DFT results

Task: estimate the GGA-PBE result for Sm3O3I2Cl [Cmme].
Answer: formation energy -2.81 eV per atom